DFT results

[vdW-DF3-opt2] RbAgS in P63/mmc: orientationally averaged effective hole mass (harmonic average) = 0.136 m0
[AM05] Ti2In in #194: mean atomic volume = 18 Å³ per atom
[r2SCAN50] In3AlP3Sb in #25, +3% biaxial strain in (100), no Poisson relaxation: computed lowest direct bandgap = 3.003 eV, energy difference ΔE with respect to the unstrained lattice = 24.78 meV/atom, mean in-plane stress (negative in compression) = 4.849 GPa
[DFT (PBEsol)] BaCaIr2Ge6 in Amm2, at 6 GPa: density of states within about 0.2 eV of the Fermi energy = 0.354 states/eV per atom
[r2SCAN meta-GGA] ScTaO4 in #14 (remark: without LO-TO splitting): maximum zone-center phonon frequency (no LO-TO splitting) = 866 cm^-1
[HSE06 hybrid DFT] HfAu4Zn3 in #123: computed band gap Eg = 0.0 eV
[HSE06 hybrid DFT] Ti3WIr2 in #123: density of states within about 0.2 eV of the Fermi energy = 0.505 states/eV per atom
[r2SCAN meta-GGA] TaNi6Cd in #123: density of states within about 0.2 eV of the Fermi energy = 0.835 states/eV per atom
[DD-r2SCANH] AlAsO4 in #82, biaxially strained by +2% in the (001) plane: computed band gap Eg = 9.4 eV
[HSE06 hybrid DFT] Cu3Si in #47: density of states within about 0.2 eV of the Fermi energy = 0.260 states/eV per atom, ⟨vF⟩ = 9.207 10⁵ m/s
[HSE06 hybrid DFT] LaCuZnAl2 in #119, with the lattice vectors of LaAuZnAl2: density of states within about 0.2 eV of the Fermi energy = 0.353 states/eV per atom
[r2SCAN meta-GGA] HfTiWSi6 in #3: electron-phonon resistivity at 300 K = 17 μΩ-cm
[HISS] GeTa2C2Sn in #119: density of states within about 0.2 eV of the Fermi energy = 0.543 states/eV per atom
[HSE06 hybrid DFT] LaNi2B2C in #139 (remark: without LO-TO splitting): maximum zone-center phonon frequency (no LO-TO splitting) = 1291 cm^-1
[DFT-LDA] Cu2SnS3 in #44 (remark: doubtful: it includes the strain energy of another functional's geometry): ΔEf = -0.4 eV/atom; vs lab value: Cu2SnS3 (phase not stated): formation enthalpy -263.79 kJ/mol (298 K, from measured reaction enthalpy plus reference data)
[r2SCAN meta-GGA] Sc4As3Se in Pm-3m: density of states within about 0.2 eV of the Fermi energy = 0.221 states/eV per atom
[DFT-LDA] RbKNaP in F-43m: mean atomic volume = 26 Å³ per atom
[DFT (PBEsol)] Al3NPAs in #44: average electron effective mass = 0.16 m0
[HSE03] Hf2Nb3V3S12 in P1: isotropic aggregate VS = 2.800 km/s, Debye temperature from elastic constants = 337.5 K
[PET-OMAD-S (machine-learned potential)] Cd4HgTe5 in I-4: ΔEf = -0.3 eV/atom
[DFT-LDA] Sc4Zr2In2ON in #139: ΔEf = -1.5 eV/atom
[MACE-MPA-0 (machine-learned potential)] La2Rh3Ni in #166: compression modulus = 122 GPa
[r2SCAN meta-GGA] MoN2 in #194, ε_[1-100] = +0.8%, uniaxial: strain averaged over the two transverse directions = -0.175 %
[r2SCAN meta-GGA] Hf2ZrGa3Al6 in #69: frequency of the lowest Γ-point optical mode (negative values denote imaginary frequencies) = 70.17 cm^-1